compound  space group  lab value  method  remark  ΔEf [eV per atom]
In4Bi  P-3m1, #164  -  OFR2  -  0.04
Y3InO  Pm-3m, #221  -  r²SCAN  -  -1.59
ordered CsCuTe0.25Se0.75  Cm, #8  -  HSE  -  -0.85
B2NAs  Pmn21, #31  -  MACE-MPA-0 (machine-learned potential)  doubtful: it relaxed to a cell whose proportions differ from the given one's by over 8%  0.01
ordered MgHf0.5Zr0.5Rh2  P4/mmm, #123  -  SCAN  doubtful: it includes the strain energy of another functional's geometry  -0.96
Ti2Pt  I4/mmm, #139  -  RPA@r2SCAN  -  -0.72
BaNbAuAs2  I-4m2, #119  -  rSCAN  doubtful: it includes the strain energy of another functional's geometry  -0.70
Cu2MgO4  I41/amd, #141  -  r²SCAN  -  -1.25
ordered Mg0.4Zn0.6O  Imm2, #44  -  HSE  doubtful: it includes the strain energy of another functional's geometry  -1.99
Y3AlO  Pm-3m, #221  -  BEEF-vdW  -  -1.39
SrZrPt2  P4/mmm, #123  -  GGA-PBEsol  -  -0.88
WRu3  P4/mmm, #123  -  GGA-PBEsol  -  0.11
Pt2Zn2Si  P-3m1, #164  -  GGA-PBEsol  -  -0.50
RbLiCdO2  P3m1, #156  -  MACE-MPA-0 (machine-learned potential)  -  -1.36
HfPt2S5Se  P3m1, #156  -  rVV10  -  -0.80
GaBiSe4  Cmmm, #65  -  HSE  doubtful: it relaxed to a cell whose proportions differ from the given one's by over 8%  0.02
In5Ga2P7  R3m, #160  -  LDA  doubtful: it includes the strain energy of another functional's geometry  -0.23
CoAl4  I4/m  CoAl4 (γ): formation enthalpy = -161 kJ/mol  HSE  doubtful: it includes the strain energy of another functional's geometry  -0.05
LaCuZnGa2  I-4m2, #119  -  vdW-DF-cx  -  -0.48
ordered LiGaSe1.5Te0.5  C2, #5  -  HSE  -  -0.96
LuOH  R-3m, #166  -  GGA-PBEsol  -  -2.29
LiCuS  P-6m2  -  revTPSS  -  -0.58
Sc2GeO4  R-3m, #166  -  LDA  -  -2.33
CrS (chromium(II) sulfide)  P63/mmc, #194  CrS (phase not stated): formation enthalpy = -155.64 kJ/mol (298 K)  HSE  not the ground state  -0.85
CdGa2O4  P-42m  CdGa2O4 (Fd-3m): formation enthalpy = -324.1 kcal/mol, or -2.008 eV/atom (298 K)  SevenNet-l3i5 (machine-learned potential)  -  -1.57
ordered Cs0.4Na0.6H  C2/m, #12  -  optB86b-vdW  -  -0.25
ordered Sc0.4Ga0.4Al0.2N  R3m, #160  -  r2SCAN+rVV10  doubtful: it includes the strain energy of another functional's geometry  -1.28
Si3P4  Fd-3m, #227  -  LDA  -  -0.05
Ti2Ru5Ir  Amm2, #38  -  HSE  -  -0.35
Ta2WV  P4/mmm  -  PBEsol+SOC  doubtful: it includes the strain energy of another functional's geometry  -0.03
GaAlNP  P3m1, #156  -  LAK  -  -0.53
ordered Mo0.25W0.75SSe  P1, #1  -  r2SCAN+rVV10  -  -0.83